Computed values

Crystal, Case, Theory, Result
gaseous [PbEt2]2, -, PBE0-D3(BJ), dipole moment 0.19 D; HOMO energy -5.62 eV; calculated HOMO-LUMO gap 4.94 eV; zero-point energy 673.7 kJ/mol; standard entropy at 298 K 597 J/(mol K); harmonic wavenumber of the strongest infrared band 3015 cm-1
gaseous HfF3(OH), name: trifluoro(hydroxo)hafnium, ωB97M-V without VV10//ωB97X-D3(BJ), dipole moment 2.68 D
gaseous Si(iBu)4, -, PBE0-D3(BJ), dipole moment 0.00 D; HOMO energy -7.61 eV; calculated HOMO-LUMO gap 7.36 eV; zero-point energy 1285.9 kJ/mol; standard entropy at 298 K 653 J/(mol K); harmonic wavenumber of the strongest infrared band 3112 cm-1
isolated neutral S–La atom pair, "lowest electronic state found, positive when La carries the partial positive charge", scalar-relativistic r2SCAN, dipole moment (1.2 Å apart) 1.94 D; dipole moment (1.3 Å apart) 2.36 D; dipole moment (1.4 Å apart) 0.92 D; dipole moment (1.5 Å apart) -1.52 D; dipole moment (1.6 Å apart) -0.97 D; dipole moment (1.8 Å apart) 1.05 D
isolated neutral Re–Bi atom pair, "lowest electronic state found, positive when Bi carries the partial positive charge", scalar-relativistic r2SCAN, dipole moment (1 Å apart) 1.62 D; dipole moment (1.1 Å apart) 0.87 D; dipole moment (1.2 Å apart) 0.54 D; dipole moment (1.3 Å apart) 0.61 D; dipole moment (1.4 Å apart) 0.94 D; dipole moment (1.5 Å apart) 0.81 D
gaseous Pt(CH3)2, -, ωB97X-D3(BJ), dipole moment 0.38 D
gaseous InCl2(PH3), name: dichloro(phosphine)indium, ωB97M-V without VV10//ωB97X-D3(BJ), dipole moment 5.11 D
isolated neutral Nb–I atom pair, "lowest electronic state found, positive when I carries the partial positive charge", scalar-relativistic r2SCAN, dipole moment (0.8 Å apart) 2.33 D; dipole moment (0.9 Å apart) 3.06 D; dipole moment (1 Å apart) 2.27 D; dipole moment (1.1 Å apart) 1.91 D; dipole moment (1.2 Å apart) 1.75 D; dipole moment (1.3 Å apart) 1.11 D
gaseous TiCl(NMe2)3, -, PBE0-D3(BJ), dipole moment 3.42 D; HOMO energy -6.52 eV; calculated HOMO-LUMO gap 5.70 eV; zero-point energy 647.8 kJ/mol; standard entropy at 298 K 542 J/(mol K); harmonic wavenumber of the strongest infrared band 2982 cm-1
isolated neutral Ne–V atom pair, "lowest electronic state found, positive when V carries the partial positive charge", scalar-relativistic r2SCAN, dipole moment (0.4 Å apart) 1.88 D; dipole moment (0.45 Å apart) 1.07 D; dipole moment (0.5 Å apart) 0.99 D; dipole moment (0.6 Å apart) 1.21 D; dipole moment (0.7 Å apart) 0.67 D; dipole moment (0.8 Å apart) -0.77 D
isolated neutral Rb–Nb atom pair, "lowest electronic state found, positive when Nb carries the partial positive charge", scalar-relativistic r2SCAN, dipole moment (1.3 Å apart) 0.06 D; dipole moment (1.4 Å apart) -0.09 D; dipole moment (1.5 Å apart) -0.41 D; dipole moment (1.6 Å apart) -0.83 D; dipole moment (1.8 Å apart) -1.84 D; dipole moment (2 Å apart) -2.93 D
gaseous IrOBr3, name: tribromooxoiridium, ωB97M-V without VV10//ωB97X-D3(BJ), dipole moment 0.09 D
isolated neutral Si–La atom pair, "lowest electronic state found, positive when La carries the partial positive charge", scalar-relativistic r2SCAN, dipole moment (1.2 Å apart) 3.76 D; dipole moment (1.3 Å apart) 4.00 D; dipole moment (1.4 Å apart) 3.41 D; dipole moment (1.5 Å apart) 3.34 D; dipole moment (1.6 Å apart) 3.74 D; dipole moment (1.8 Å apart) 3.94 D
gaseous Sr(allyl)2, name: bis(allyl)strontium, ωB97M-V without VV10//ωB97X-D3(BJ), dipole moment 0.91 D
isolated neutral S–Ar atom pair, "lowest electronic state found, positive when Ar carries the partial positive charge", scalar-relativistic r2SCAN, dipole moment (1.6 Å apart) 3.13 D; dipole moment (1.8 Å apart) 3.16 D; dipole moment (2 Å apart) 2.97 D; dipole moment (2.2 Å apart) 2.63 D; dipole moment (2.4 Å apart) 1.27 D; dipole moment (2.6 Å apart) 0.89 D
gaseous ZrCl4(PH3), name: tetrachloro(phosphine)zirconium, ωB97M-V without VV10//ωB97X-D3(BJ), dipole moment 4.38 D
gaseous GeH2Me, name: dihydrido(methyl)germanium, ωB97M-V without VV10//ωB97X-D3(BJ), dipole moment 0.80 D
gaseous GeH3(hmds), hmds: bis(trimethylsilyl)amido, PBE0-D3(BJ), dipole moment 0.21 D; HOMO energy -6.82 eV; calculated HOMO-LUMO gap 6.48 eV; zero-point energy 663.7 kJ/mol; standard entropy at 298 K 568 J/(mol K); harmonic wavenumber of the strongest infrared band 986 cm-1
gaseous Ga(C2H5)F2, -, ωB97X-D3(BJ), dipole moment 3.73 D
an isolated pair of neutral Ti and Zn atoms, "lowest electronic state found, positive if the Zn end is positive", scalar-relativistic r2SCAN, dipole moment (0.5 Å apart) -3.41 D; dipole moment (0.6 Å apart) -3.02 D; dipole moment (0.7 Å apart) -3.85 D; dipole moment (0.8 Å apart) -4.53 D; dipole moment (0.9 Å apart) -5.09 D; dipole moment (1 Å apart) -5.40 D
gaseous ZrCl(OMe)3, -, PBE0-D3(BJ), dipole moment 3.75 D; HOMO energy -8.05 eV; calculated HOMO-LUMO gap 7.62 eV; zero-point energy 329.5 kJ/mol; standard entropy at 298 K 491 J/(mol K); harmonic wavenumber of the strongest infrared band 1208 cm-1
isolated neutral Cs–Os atom pair, "lowest electronic state found, positive when Os carries the partial positive charge", scalar-relativistic r2SCAN, dipole moment (0.4 Å apart) -1.71 D; dipole moment (0.45 Å apart) -2.72 D; dipole moment (0.5 Å apart) -3.13 D; dipole moment (0.6 Å apart) -3.78 D; dipole moment (0.7 Å apart) -5.19 D; dipole moment (0.8 Å apart) -3.68 D
gaseous NbH(OEt)4, -, PBE0-D3(BJ), dipole moment 1.78 D; HOMO energy -7.20 eV; calculated HOMO-LUMO gap 6.45 eV; zero-point energy 758.9 kJ/mol; standard entropy at 298 K 601 J/(mol K); harmonic wavenumber of the strongest infrared band 1162 cm-1
an isolated pair of neutral Lu and Os atoms, "lowest electronic state found, positive if the Os end is positive", scalar-relativistic r2SCAN, dipole moment (1 Å apart) -3.34 D; dipole moment (1.1 Å apart) -3.55 D; dipole moment (1.2 Å apart) -3.70 D; dipole moment (1.3 Å apart) -3.70 D; dipole moment (1.4 Å apart) -3.52 D; dipole moment (1.5 Å apart) -3.34 D